Computed values

With r²SCAN+rVV10, we obtain for SnAuYTe3 (Cmcm, No. 63) a ratio of absorption cross-section to particle volume for a small sphere suspended in water at wavelengths of 400 to 700 nm of 7.9 μm²/μm³ and a ratio of absorption cross-section to particle volume for a small sphere suspended in water at wavelengths of 700 to 1350 nm of 1.3 μm²/μm³. Calculations on AgAu5Zn (P4/mmm) with r²SCAN yield a ratio of absorption cross-section to particle volume for a small sphere suspended in water at wavelengths of 400 to 700 nm of 32 μm²/μm³ and a ratio of absorption cross-section to particle volume for a small sphere suspended in water at wavelengths of 700 to 1350 nm of 1.2 μm²/μm³.